Simulation summary

DFT-r2SCAN gives Rh2Ti3Hf (P4mm, tetragonal) an interband ε2 averaged over 800–2500 nm of 45. r2SCAN shifted to the HSE06 gap gives Rb2ReClF5 (I4mm) a photon energy hν at the 1 per micron onset of direct absorption of 4.03 eV, a theoretical absorption threshold measured from the band-gap energy of 0.15 eV, a photon energy hν at the 10 per micron onset of direct absorption of 6.58 eV, an α at 589 nm (direct transitions only) of 0.00 per μm and an ideal solar cell efficiency for a 0.5 μm thick absorber with direct absorption only of 0.0 %. DFT-r2SCAN predicts that CaMgAg6 (Pmm2) has a Drude plasma energy ħΩ_p of 6.15 eV, a Fermi velocity vF (rms) of 9.43 ×10⁵ m/s, a ρ0λ product of 12.8 ×10⁻¹⁶ Ω m², a lowest Drude plasma frequency of 5.40 eV, a largest principal plasma frequency of 6.80 eV and a ρλ product along the best axis of 11.0 ×10⁻¹⁶ Ω m². DFT-r2SCAN gives Zr11Os4 (Fm-3m) a Zr 4d projected DOS at the Fermi level (states/eV per Zr atom) of 0.83 and an Os 5d projected DOS at the Fermi level (states/eV per Os atom) of 0.31. DFT-r2SCAN gives BaRhP2O8 (C2/m, monoclinic) an elastic modulus c11 of 108 GPa, an elastic modulus c12 of 53.3 GPa, an elastic modulus c13 of 29.4 GPa, an elastic modulus c22 of 209 GPa, an elastic modulus c23 of 73.5 GPa and an elastic modulus c33 of 119 GPa. r2SCAN shifted to the HSE06 gap gives Ag6SeS2 (C2/m, monoclinic) a theoretical absorption threshold measured from the band-gap energy of 0.37 eV, a photon energy hν at the 10 per micron onset of direct absorption of 1.79 eV, an α at 589 nm (direct transitions only) of 17 per μm and an ideal solar cell efficiency for a 0.5 μm thick absorber with direct absorption only of 17.3 %. r2SCAN+rVV10 predicts that BeRb4Br6 (Cm, monoclinic) has a cell volume per atom of 35.6 Å³ per atom. DFT-r2SCAN gives Ga2La3Sr (Pmc2_1, orthorhombic) a n(La 5d) per atom summed over filled states of 2.2, a La 5d-band center vs. EF (occupied states) of -1.36 eV, a n(La 4f) per atom summed over filled states of 0.1, a La 4f-band center vs. EF (occupied states) of -0.87 eV, a n(Ga 4s) per atom summed over filled states of 1.3 and a Ga 4s-band center vs. EF (occupied states) of -5.77 eV. DFT-r2SCAN gives In3Ir2HfY2 (Amm2, orthorhombic) an Y 4d projected DOS at the Fermi level (states/eV per Y atom) of 0.43, a Hf 5d projected DOS at the Fermi level (states/eV per Hf atom) of 0.47, an Ir 5d projected DOS at the Fermi level (states/eV per Ir atom) of 0.37, an In 5s projected DOS at the Fermi level (states/eV per In atom) of 0.039 and an In 5p projected DOS at the Fermi level (states/eV per In atom) of 0.41. r2SCAN+rVV10 predicts that NpLa2Na3Se6 (C2/m, monoclinic) has a n(La 5d) per atom summed over filled states of 1.8, a n(La 4f) per atom summed over filled states of 0.2, a normalized first moment of the occupied La 4f projected density of states about the VBM of -1.78 eV, a n(Np 6d) per atom summed over filled states of 1.9, a n(Np 5f) per atom summed over filled states of 4.2 and a normalized first moment of the occupied Np 5f projected density of states about the VBM of -0.28 eV. r2SCAN with spin–orbit coupling gives BaCoP2O8 (R-3, rhombohedral) a MAE density of 0.013 MJ/m³ and a magnetocrystalline energy of 0.012 meV per magnetic atom. DFT-r2SCAN predicts that TiO(SO4) (titanium oxide sulfate) (C2/c, monoclinic) has a n(Ti 3d) per atom summed over filled states of 2.0, a normalized first moment of the occupied Ti 3d projected density of states about the VBM of -3.06 eV, a n(S 3p) per atom summed over filled states of 1.2, a normalized first moment of the occupied S 3p projected density of states about the VBM of -6.52 eV, a n(O 2p) per atom summed over filled states of 4.8 and a normalized first moment of the occupied O 2p projected density of states about the VBM of -2.82 eV. DFT-r2SCAN predicts that HfZrCr4 (F222) has a theoretical electronic band gap of 0.00 eV. DFT-r2SCAN gives PtPd2Y3 (P2_1/m, monoclinic) a width of the hyperbolic region of 0.00 eV and an interband ε2 averaged over 800–2500 nm of 33. r2SCAN shifted to the HSE06 gap with spin–orbit coupling gives monoclinic Bi5O7I a photon energy hν at the 1 per micron onset of direct absorption of 3.37 eV, a theoretical absorption threshold measured from the band-gap energy of 0.06 eV, a photon energy hν at the 10 per micron onset of direct absorption of 3.64 eV, an α at 589 nm (direct transitions only) of 0.00 per μm and an ideal solar cell efficiency for a 0.5 μm thick absorber with direct absorption only of 1.8 %. DFT-r2SCAN predicts that Ga4Cu3PtCa2 (P-4m2, tetragonal) has an imaginary part of the interband dielectric function at 3 eV of 4.7 and an imaginary part of the interband dielectric function at 5 eV of 6.6. r2SCAN+rVV10 gives Ba4BiAsO (Cmcm) an average Bader volume of Ba of 29.4 Å^3, an average Bader volume of Bi of 58.8 Å^3, an average Bader volume of As of 50.7 Å^3 and an average Bader volume of O of 16.7 Å^3. DFT-r2SCAN predicts that Sc6SbAs3S2 (C2/m, monoclinic) has an imaginary part of the interband dielectric function at 3 eV of 10 and an imaginary part of the interband dielectric function at 5 eV of 8.4. r2SCAN+U predicts that ScFeSr3O6 (R-3c, rhombohedral) has an electron effective mass for density of states calculations of 20 m0, an effective conduction band density of states (300 K) of 2.3e+21 cm⁻³, an energy of the next same-spin conduction band above the lowest conduction band of 0.27 eV, an effective mass (holes) of 48 m0, a hole DOS effective mass of 22 m0 and a valence band effective density of states Nv at 300 K of 2.6e+21 cm⁻³. DFT-HSE06 gives KSrPO4 (potassium strontium orthophosphate) (Pnma, orthorhombic) a theoretical Eg (direct) of 7.10 eV and a theoretical E_gap with SO coupling of 7.10 eV. r2SCAN+rVV10 predicts that TlAg3Br2Cl6 (C2/m) has a ΔHf of -0.64 eV per atom. DFT-r2SCAN gives NbHfC2 (R-3m, rhombohedral) a colour parameter L* of 61, a CIELAB a* of 3, a CIELAB yellow-blue coordinate b* of -11 and a chroma C* of 12. DFT-HSE06 gives RbTl2VBr6 (R-3) a largest sphere-integrated V moment magnitude of 1.84 μ_B. r2SCAN+rVV10 predicts that PtPS (Pbcn) has an E_hull of 12 meV/atom, an atomization energy per atom of 4.86 eV per atom, a density of 7.70 g/cc and a DFT+SOC formation energy of -0.585 eV per atom. r2SCAN+rVV10 gives NbMnTe2 (Cmce, orthorhombic) a largest local spin moment inside an integration sphere of 3.46 μ_B and a stabilization energy of the best altermagnetic state over the best competing magnetic state of -155 meV per magnetic atom. DFT-r2SCAN predicts that CaGaO4B (Ccc2, orthorhombic) has a n(Ga 4s) per atom summed over filled states of 0.5, a normalized first moment of the occupied Ga 4s projected density of states about the VBM of -5.42 eV, a n(Ga 4p) per atom summed over filled states of 0.8, a normalized first moment of the occupied Ga 4p projected density of states about the VBM of -3.29 eV, a n(B 2p) per atom summed over filled states of 1.0 and a normalized first moment of the occupied B 2p projected density of states about the VBM of -3.69 eV. DFT-r2SCAN predicts that Hf3Ni7P4 (C2/m) has an imaginary part of the interband dielectric function at 3 eV of 14 and an imaginary part of the interband dielectric function at 5 eV of 9.0. DFT-r2SCAN predicts that NiAs-type PtSb (P6_3/mmc, hexagonal) has a Pt 5d projected DOS at the Fermi level (states/eV per Pt atom) of 0.36, a Sb 5s projected DOS at the Fermi level (states/eV per Sb atom) of 0.091 and a Sb 5p projected DOS at the Fermi level (states/eV per Sb atom) of 0.38. DFT-r2SCAN gives ScHfPd4Ga2 (P-6m2) a 450 nm reflectance of 47 %, a 550 nm reflectance of 34 %, a 633 nm reflectance of 40 % and a 650 nm reflectance of 44 %. r2SCAN+U gives FeSnP2O8 (P2_1/m, monoclinic) an electron band mass of 0.62 m0. DFT-HSE06 gives Ca2P2S6 (R-3) a theoretical Eg (direct) of 3.86 eV and a theoretical E_gap with SO coupling of 3.78 eV. DFT-r2SCAN predicts that Sc6Si2TeSe3 (C2/m) has a 450 nm reflectance of 35 %, a 550 nm reflectance of 36 %, a 633 nm reflectance of 41 % and a 650 nm reflectance of 41 %.